DFT results

Formula	Space group	Case	Functional	Remark	Result
gas-phase dissociative ionization e⁻ + SiCl3(OMe) → SiCl3 + OCH3⁺ (rearranged) + 2 e⁻	-	-	CCSD(T)//ωB97X-D3(BJ)	not checked against measurements	thermochemical onset at 0 K 12.27 eV
amorphous Al2O3 with 7.2×10¹⁴ OH/cm²	-	reaction [C6H5N]H* + Ru(EtCp)2 → [C6H5N]Ru(EtCp)* + EtCpH (Ru(EtCp)2 = bis(ethylcyclopentadienyl)ruthenium) at a full inhibitor layer of aniline (bound by aniline + OH* → C6H6N* + H2O; 4.5 per nm²), less one molecule per cell,, A = 1.11 nm², P = 10 Pa	transition-state theory on ωB97M-V//r2SCAN+rVV10	not checked against measurements; a higher saddle may lie on the way; crowded by its periodic images; one patch of a glass that a learned potential made; the slab has a lower form; with estimated vibrations	log10 of the site-normalised net rate (s⁻¹) at 150 °C, parallel reactions not considered -41.4; log10 of the site-normalised net rate (s⁻¹) at 250 °C, parallel reactions not considered -33.9; log10 of the site-normalised net rate (s⁻¹) at 350 °C, parallel reactions not considered -28.9
Al (aluminium)	Fm-3m	F interstitial at the (111) CTB	r2SCAN (VASP)	-	Bader charge of F at the lowest-energy site in the fault -1.1 e; minimum F–Al separation for the most stable site within the fault 1.997 angstrom; fluorine Bader net charge away from the fault (bulk-like site) -1.1 e; shortest F–Al bond length far from the fault 1.995 angstrom; relaxation volume at a bulk-like site far from the fault plane 13.2 Å^3
the aqueous reaction H10N6Si4 (SMILES N1[SiH]2N[SiH]3N[SiH]1N[SiH](N2)N3) + H2O → H12N6OSi4 (SMILES N[SiH]1N[SiH]2N[SiH](O)N[SiH](N1)N2)	-	undissociated molecules at 1 mol/L in pure water, no explicit solvent	r2SCAN-D4/SMD//B3LYP-D4	checked against only a few measurements	free-energy change ΔG from reactants to products at 25 °C -96.9 kJ/mol